Calculated properties

[MS-B86bl] ZnGa2SSe3 (P1): V/N = 24.1 Å³/atom
[r2SCAN] Ti2CuAl (P4/mmm): V/N = 14.9 Å³/atom
[HSE06+D3(BJ)] GaSe2 (P-1): V/N = 24.2 Å³/atom
[r2SCAN+SOC] NbZr3C4 (Cmmm): V/N = 12.5 Å³/atom